the aqueous cleavage of the Si-C bond of Si(OH)3-CH3 (a cluster model of a low-k organosilicate) by acid hydrolysis with H3O⁺, 4 further explicit waters, etchant at 1 mol/L, dissociative path; ωB97M-V/C-PCM//B3LYP-D4 (remark: this method missed its lab check; in ωB97M-V/SMD it lies below a neighboring minimum, so is no barrier from that side; probably too high, as the hydronium must stay beside the bond); Gibbs energy of the second transition state relative to the separated reactants (H transfer, 25 °C): 119.8 kJ/mol
gaseous ZrF3, name: zirconium trifluoride; G0W0@ωB97X-D3(BJ)//ωB97X-D3(BJ) (remark: not checked against measurements); binding energy of occupied level 1 (counted from the highest, with levels of like energy grouped): 8.0 eV; binding energy of occupied level 2 (counted from the highest, with levels of like energy grouped): 14.9 eV; binding energy of occupied level 3 (counted from the highest, with levels of like energy grouped): 15.4 eV; binding energy of occupied level 4 (counted from the highest, with levels of like energy grouped): 16.0 eV; binding energy of occupied level 5 (counted from the highest, with levels of like energy grouped): 34.7 eV; binding energy of occupied level 6 (counted from the highest, with levels of like energy grouped): 36.2 eV
a free-standing (001) film of 6 cation layers cut from polar orthorhombic (Pca21) ZrO2, polar axis c, at -1.5% biaxial strain, bare, faces named by its polarization as cut; r2SCAN+rVV10 (remark: this method missed its lab check; the film left that phase as it relaxed, and what it became depends on the search); change from the bulk in the spacing between cation layers 1 and 2 (counted from the polarization's positive face): 5.0 %; change from the bulk in the spacing between cation layers 2 and 3 (counted from the polarization's positive face): 4.6 %; change from the bulk in the spacing between cation layers 3 and 4 (counted from the polarization's positive face): 4.5 %; change from the bulk in the spacing between cation layers 4 and 5 (counted from the polarization's positive face): 4.6 %; change from the bulk in the spacing between cation layers 5 and 6 (counted from the polarization's positive face): 5.0 %
a-In-Zn-O (cation ratio In:Zn = 5:1), In atom (bonded to 5 O; 3.75 Å from the defect) at an O vacancy (charge 0; the missing O was bonded to 3 In; nearest metals In at 1.6 Å, In at 1.7 Å, In at 2.0 Å and In at 3.8 Å); r2SCAN (remark: not checked against measurements; a learned potential made the glass; with the core hole its sign may differ); initial-state In 1s binding-energy shift (relative to its element's mean in the defect-free film): 0.28 eV; initial-state In 1s binding-energy shift (relative to the same atom without the defect): 0.10 eV
gas-phase dissociation Ni(OH)(iPr-amd) → Ni(iPr-amd) + OH, iPr-amd: N,N'-diisopropylacetamidinato; r2SCAN-D4//ωB97X-D3(BJ) (remark: not checked against measurements); bond dissociation energy at 0 K: 4.10 eV
gaseous Ru(NH2)2Cl4; ωB97X-D3(BJ) (remark: spin-contaminated; a species has a lower, rearranged form); dipole moment: 0.58 D
amorphous-phase In2O3, O atom (bonded to 4 In at 2.13 to 2.35 Å), quenched sample no. 5, free of defects; r2SCAN with semicore states (remark: such values missed their lab check; a learned potential made the glass); quadrupole coupling C_Q of ¹⁷O: -1.37 MHz
sapphire (Al2O3), interstitial tantalum, charge -1, spin 1, about C1 symmetry, nucleus: Al with 3 O at 1.78 to 1.90 Å, 2.61 Å from the atom with the most spin; r2SCAN on HSE06 geometries (remark: this charge is never the stable one; the ground state is unsure); quadrupole coupling eQVzz/h of ²⁷Al: -12.2 MHz; net spin on the atom (in its Voronoi cell): 0.097 electrons
hydrogen-terminated silicon (100)-(2×1) with one hydrogen atom at each end of every dimer, band of the antisymmetric deformation of CH3 bonded to O (4 modes per cell) at the reacting site after the step Si-H* + SiPh(OMe)3 → Si-SiPh(OMe)2* + MeOH, in-plane cell area of 1.2 nm²; PBEsol (remark: not checked against measurements; the product may have lower forms; rough, from few k-points); infrared intensity (per cell, summed over both in-plane directions): 18 km/mol
a single Mo adatom on Al(111) with Pd in a quarter of its top layer; r2SCAN+rVV10 (remark: not checked against measurements; the adatom is partly embedded, or the surface buckles under it; functionals disagree on its spin; the added element's arrangement is assumed); hopping diffusion barrier in the easiest direction: 0.781 eV; barrier for exchange with a surface atom: 0.044 eV
N2O* → NO* + N* on EtCp-precovered Rh(111) (1.9 EtCp/nm²), in-plane cell area 1.57 nm²; harmonic transition-state theory on RPBE//rev-vdW-DF2 (remark: the reactant is unbound in this method, so this means little); log10 of the forward rate constant in s⁻¹ (200 °C): 11.2; log10 of the forward rate constant in s⁻¹ (300 °C): 11.5; log10 of the forward rate constant in s⁻¹ (400 °C): 11.7
monoclinic HfO2 [P21/c], Sn on Hf's site next to W on Hf's site, charge -1, spin 1/2, about C1 symmetry, nucleus: Sn with 6 O at 2.06 to 2.39 Å, part of the defect, 3.43 Å from the atom with the most spin; HSE06 (remark: this charge is never the stable one; may be spin-contaminated); net spin on the atom (in its Voronoi cell): -0.384 electrons; net s spin on the atom (in its PAW sphere): -0.484 electrons; net p spin on the atom (in its PAW sphere): -0.043 electrons; net d spin on the atom (in its PAW sphere): 0.003 electrons; net f spin on the atom (in its PAW sphere): -0.002 electrons
AlN(10-10), with one NH2 on each top Al and one H on each top N, surface N atom (bonded to 2 H and Al, and to Al of the adsorbate; 0.1 Å above the adsorbate-free surface's top heavy atom; one of 2 alike) beside intact adsorbed AlCl3, coverage 1.08 per nm²; r2SCAN on r2SCAN+rVV10 geometries; Bader charge of N (ground state): -1.66 e; Bader charge of N (with the core hole, counting its charge): -1.46 e
gaseous Hf(SiH3)(NMe2)3, name: tris(dimethylamido)(silyl)hafnium; binary-encounter-Bethe (BEB) theory on G0W0 levels//ωB97X-D3(BJ) (remark: not checked against measurements); total electron-impact ionization cross section at 10 eV: 1.17 Å²; total electron-impact ionization cross section at 12 eV: 3.04 Å²; total electron-impact ionization cross section at 15 eV: 7.06 Å²; total electron-impact ionization cross section at 20 eV: 15.2 Å²; total electron-impact ionization cross section at 30 eV: 26.4 Å²; total electron-impact ionization cross section at 50 eV: 34.8 Å²
a-Ga-Zn-O (cation ratio Ga:Zn = 2:1), Ga atom (bonded to 4 O at 1.81 to 1.86 Å) (the higher in coupling of 2 such), quenched sample no. 5, free of defects; r2SCAN with semicore states (remark: such values missed their lab check; a learned potential made the glass); quadrupole coupling C_Q of ⁷¹Ga: 11.7 MHz
trivalent Si center back-bonded to two Si atoms and one O atom near the Si(001)/HfSiO4 interface, 0.6 Å into the Si from interface 2, the lower (001) face of Si against HfSiO4, total charge 0, reaction: Si-H + H′2 → Si-H′ + HH′; HISS + transition-state theory with a kT/h prefactor (remark: one path at one site in one model; the same calculation in HSE06 missed its lab check); log10 of the zero-point-corrected forward rate per second (at 125 °C): -14.4; log10 of the zero-point-corrected forward rate per second (at 400 °C): -3.0; log10 of the zero-point-corrected reverse rate per second (at 125 °C): -14.8; log10 of the zero-point-corrected reverse rate per second (at 400 °C): -3.3
a-In-Ga-O (cation ratio In:Ga = 1:5), O atom (bonded to 1 In and 2 Ga; 2.82 Å from the defect) at an O vacancy (charge +2; the missing O was bonded to 1 In and 2 Ga; nearest metals Ga at 2.5 Å, In at 2.7 Å, In at 3.4 Å, Ga at 3.6 Å and Ga at 3.7 Å); r2SCAN (remark: such values missed their lab check; a learned potential made the glass; includes a lasting rearrangement of the glass); quadrupole coupling C_Q of ¹⁷O: 5.20 MHz; field-gradient asymmetry η: 0.66
aqueous conversion of [Cd(C3H2O4)(OH)(H2O)3]⁻ (distorted trigonal bipyramidal, singlet, ligand bound by 1 carboxyl O) to [Cd(C3H2O4)(OH)(H2O)2]⁻ (tetrahedral, singlet, ligand bound by 1 carboxyl O), balanced by liquid water; ligand, in any protonation state: malonate; ωB97M-V/SMD//B3LYP-D4 with no outer waters (remark: not checked against measurements); standard Gibbs energy change at 25 °C: 0.3 kJ/mol
alpha-quartz SiO2 [P3221], Os on Si's site, charge -1, spin 3/2, about C2 symmetry, nucleus: Si with 4 O at 1.60 to 1.62 Å, 3.03 Å from the atom with the most spin, mean of 2 alike; PBEsol on HSE06 geometries; net spin on the atom (in its Voronoi cell): 0.011 electrons
Na-Sc co-doped wurtzite ZnO with 8.33% Na and 8.33% Sc on the cation sites, zero pressure, single Zn40Na4Sc4O48 SQS realization, uniform (no nucleation or domain walls) switching through the layered hexagonal structure; LDA (remark: the same calculation in r2SCAN+rVV10 missed its lab check; real films switch at far lower fields); intrinsic coercive field from the path's steepest slope (forward): 11.4 MV/cm; intrinsic coercive field from the path's steepest slope (backward): 9.3 MV/cm
undoped tetragonal Hf0.5Zr0.5O2 (P42/nmc) with charge-uncompensated vacancies on 1.56% of O sites, film constrained in plane to the (111) net of the polar phase, biaxially strained by +2%, own lowest-energy orientation, alloy modeled by one Hf16Zr16O63 SQS; HSE06 on r2SCAN+rVV10 geometries (remark: the same calculation in r2SCAN+rVV10 missed its lab check; the tetragonal cell is distorted, and is tetragonal only on average); energy relative to the polar Pca21 film: 28.1 meV per formula unit
the aqueous oxidation of the Si-H bond of SiH(SiH3)2-H (a cluster model of silicon) by H2O2, 4 further explicit waters, etchant at 1 mol/L, multistep oxidation; ωB97M-V/SMD//B3LYP-D4 (remark: this method missed its lab check; the change with temperature is unreliable); Gibbs energy barrier at 80 °C (largest rise from the reactants or any minimum reached first): 154.5 kJ/mol; log10 of the Eyring rate per bond in s⁻¹ (80 °C, 1 mol/L of etchant): -10.0
a-Ga-Zn-O (cation ratio Ga:Zn = 5:1), Zn atom (bonded to 4 O; 3.24 Å from the defect) at interstitial H (charge -1; as a hydroxyl; nearest metals Ga at 2.5 Å, Ga at 2.8 Å, Ga at 2.8 Å, Ga at 2.8 Å and Zn at 3.2 Å); HSE06 on r2SCAN geometries (remark: such values missed their lab check; a learned potential made the glass; metals trap two of the electrons); quadrupole coupling C_Q of ⁶⁷Zn: 25.3 MHz
vitreous WO3, reaction W-O + H2O → W-OH + H-O of one molecule with one W-O bond, site selected for a low-lying product state, W–O distance 1.84 Å, first shell of 4 O for the attacked W and 2 W for the leaving O, W–O–W = 122°; PBE0-D3(BJ) on r2SCAN+rVV10 geometries (remark: barely checked against measurements; a learned potential made the glass; other bonds change too; its cells are open ones, with large voids; probably about 0.2 eV too low, to judge by coupled cluster on molecules; the search is unsure in glasses with a metal); transition-state energy (relative to the free gas and the empty glass): 0.07 eV; activation barrier (from the molecule's lowest state beside the bond): 0.55 eV
wurtzite GaN, manganese dopant on a gallium site, RTA at 300 K, q = +2, S = 2/2, n_def = 1×10²⁰ cm⁻³, without phonon–carrier scattering; r2SCAN + T-matrix and Boltzmann transport (remark: this method missed its lab check on dopants that give free carriers; the defect's scattering is probably a little low; leaves out scattering by the defect's spin or reorientation; the change in the bonds probably reaches beyond the atoms calculated); phonon frequency (below which 50% of the heat is carried): 2.3 THz; phonon mean free path (below which 50% of the heat is carried): 850 nm
VSi2 [P6222], interstitial P, most stable site, P next to 4 Si and 4 V; r2SCAN; shortest P-Si distance: 2.16 Å; shortest P-V distance: 2.49 Å; distance of P from the nearest ideal Si site: 1.66 Å
post-reaction complex of the ligand exchange BBr2CH2CH3 + Zn(C2H5)2 → BBr(CH2CH3)2 + Zn(C2H5)Br in the gas phase, multiplicity = 1; ωB97X-D3(BJ); B-Br distance (bond that the reaction breaks): 2.19 Å; B-Br Mayer bond order (bond that the reaction breaks): 0.64; Zn-C distance (bond that the reaction breaks): 3.51 Å; Zn-C Mayer bond order (bond that the reaction breaks): 0.00; B-C distance (bond that the reaction forms): 1.59 Å; B-C Mayer bond order (bond that the reaction forms): 1.16
polar orthorhombic (Pca21) Hf0.5Zr0.5O2 with Ge on 3.12% of the cation sites and Ti on 3.12% of the cation sites, stress-free, one quasi-random Hf15Zr15GeTiO64 cell, uniform polarization reversal through the tetragonal structure; r2SCAN+rVV10 (remark: not checked against measurements); switching barrier: 39.4 meV per formula unit; energy of the reversed state relative to the start, with the dopants left in place: 3.4 meV per formula unit; spontaneous polarization (half the charge switched along c): 49.3 μC/cm²
amorphous Ta2O5 with an areal OH density of 4.7 groups/nm², reaction O-H* + O-AlMeCl* → (O)2AlCl* + CH4 (later ligand exchange; following O-H* + AlMe2Cl → O-AlMeCl* + CH4; the grafted Al is bonded to one O and two OH of the surface), A = 1.27 nm² per surface cell; ωB97M-V//r2SCAN+rVV10 (remark: r2SCAN+rVV10 missed its lab check on barriers; one patch of a glass that a learned potential made); activation barrier: 0.93 eV; reverse barrier (from the adsorbed products): 1.32 eV
the reaction CoCl2* → CoCl* + Cl* on Si-terminated CoSi2(111) precovered with 16.1 Si per nm², 1.12 nm² cell; rev-vdW-DF2; Co-Cl distance in the transition state (breaking bond): 2.62 Å; magnitude of the transition state's imaginary frequency (rigid slab): 123 cm-1; net Bader charge on the adsorbate in the transition state: -1.44 e; zero-point correction to the forward barrier: -0.02 eV
amorphous In-Zn oxide (In:Zn = 2:1), Zn atom (bonded to 4 O; 3.52 Å from the defect) at an O vacancy holding two H (charge +2; as one H on metal and a hydroxyl; the missing O was bonded to 1 In and 2 Zn; nearest metals Zn at 1.7 Å, In at 2.1 Å, Zn at 2.5 Å, In at 3.4 Å and In at 3.5 Å); r2SCAN (remark: not checked against measurements; a learned potential made the glass; without the cell's charged background, about 0.2 eV higher per unit of positive charge; with the core hole its sign may differ); initial-state Zn 1s binding-energy shift (relative to its element's mean in the defect-free film): -0.20 eV; initial-state Zn 1s binding-energy shift (relative to the same atom without the defect): 0.10 eV
Mo3Si [Pm-3n], Ga migration by the vacancy mechanism, on Mo's site, paired with a vacancy of Mo, rich limits set by the pure elements or spontaneous vacancies, ignoring other compounds; PBEsol on r2SCAN geometries (remark: the same calculation in r2SCAN missed its lab check; an upper bound; diffusion in real samples may be far faster); activation energy of diffusion with equilibrium vacancies (Mo-rich): 4.08 eV; activation energy of diffusion with equilibrium vacancies (Si-rich): 3.59 eV